DFT results

We ran PBEsol on Sc3GaAs4 (space group P3m1) (on the lattice of In3GaAs4) and found that its bulk modulus K is 56 GPa.